DFT results

With r2SCAN+rVV10, we obtain for a surface Pt atom (bonded to 9 Pt, and to Cl and Ta of the adsorbate; 0.2 Å above the adsorbate-free surface's top heavy atom) beside the adsorbed product of the step TaCl5 → TaCl4* + Cl* on pristine Pt(111) (coverage 0.94 × 10¹⁴ cm⁻²) (remark: the program warned about the relaxation's electronic state; the product may have lower forms) a shortest bond length Pt-Pt of 2.77 Å, a longest bond length Pt-Pt of 2.91 Å, a bond length Pt-Cl (to the adsorbate) of 2.50 Å and a bond length Pt-Ta (to the adsorbate) of 2.91 Å.